First-principles data

Si(100)-(2×1), with one H on each dimer atom, after replacing 6.8 H per nm² by I, removal of one surface atom as SiI(g), 1.18 nm² cell | rev-vdW-DF2//r2SCAN+rVV10 (remark: not checked against measurements; an upper bound) | E_rem, lowest value among the sites found, any ligands sourced from the surface 5.06 eV
InP(110) surface carrying 5.4 adsorbed chlorine atoms per nm², with no adsorbates beforehand, removal of one surface atom as PCl3(g), 1.47 nm² cell | RPBE//r2SCAN+rVV10 (remark: not checked against measurements; a rebuilt layer, which a real surface needn't reach; an upper bound) | E_rem, lowest value among the sites found, any ligands sourced from the surface 1.71 eV
α-cristobalite SiO2(101) carrying 4.9 Q3 silanols per nm², with 3.7 OH per nm² exchanged for F, removal of one surface atom as SiF4(g), 1.63 nm² cell | rev-vdW-DF2//r2SCAN+rVV10 (remark: not checked against measurements; an upper bound) | E_rem, lowest value among the sites found, any ligands sourced from the surface 11.00 eV
a-TiO2(101) (a = anatase), initially bare, with 3.4 O per nm² each replaced by 2 Br, removal of one surface atom as TiBr4(g), 1.16 nm² cell | rev-vdW-DF2//r2SCAN+rVV10 (remark: not checked against measurements; an upper bound) | E_rem, lowest value among the sites found, any ligands sourced from the surface 2.22 eV
rearranged configuration of F-bearing a-HfO2 after F-for-O substitution (5.0 O nm⁻², 2 F per O), removal of one surface atom as HfF4(g), 1.20 nm² cell | HSE06//r2SCAN+rVV10 (remark: not checked against measurements; a rebuilt layer, which a real surface needn't reach; an upper bound; one patch of a glass that a learned potential made) | E_rem, lowest value among the sites found, any ligands sourced from the surface 2.32 eV
initially bare TiN(100), after replacing 2.8 N per nm² by O, removal of one surface atom as NO(g), 0.71 nm² cell | RPBE//r2SCAN+rVV10 (remark: not checked against measurements; an upper bound) | E_rem, lowest value among the sites found, any ligands sourced from the surface 8.55 eV
initially clean w-ZnO(10-10) after exchanging 0.7 O per nm² for 2 F each, removal of one surface atom as ZnF2(g), 1.34 nm² cell | rev-vdW-DF2//r2SCAN+rVV10 (remark: not checked against measurements; an upper bound) | E_rem, lowest value among the sites found, any ligands sourced from the surface 3.58 eV
Si0.5Ge0.5(100), with OH on each dimer's Si and H on its Ge, on alternate sides of the row, after replacing 0.8 OH per nm² by Cl, removal of one surface atom as GeCl(g), 1.23 nm² cell | HSE06//r2SCAN+rVV10 (remark: not checked against measurements; an upper bound; one random arrangement of the alloy) | E_rem, lowest value among the sites found, any ligands sourced from the surface 5.14 eV
Cu(111) slab, initially bare, with F surface coverage of 9.1 atoms per square nanometre, removal of one surface atom as Cu(g), 0.66 nm² cell | rev-vdW-DF2//r2SCAN+rVV10 (remark: not checked against measurements; an upper bound) | E_rem, lowest value among the sites found, any ligands sourced from the surface 3.80 eV
Al(110) slab, initially bare, with H surface coverage of 6.7 atoms per square nanometre, removal of one surface atom as AlH3(g), 0.90 nm² cell | RPBE//r2SCAN+rVV10 (remark: not checked against measurements; a rebuilt layer, which a real surface needn't reach; an upper bound) | E_rem, lowest value among the sites found, any ligands sourced from the surface 1.13 eV
structurally rearranged OH-functionalized amorphous InGaZnO4 that has adsorbed 6.9 HCl molecules per square nanometer, removal of one surface atom as InCl3(g), 1.16 nm² cell | rev-vdW-DF2//r2SCAN+rVV10 (remark: not checked against measurements; a rebuilt layer, which a real surface needn't reach; an upper bound; one patch of a glass that a learned potential made) | E_rem, lowest value among the sites found, any ligands sourced from the surface 2.38 eV
Pt(111) slab, initially bare, with I surface coverage of 5.0 atoms per square nanometre, removal of one surface atom as Pt(g), 0.80 nm² cell | r2SCAN+rVV10 (remark: not checked against measurements; an upper bound) | E_rem, lowest value among the sites found, any ligands sourced from the surface 6.55 eV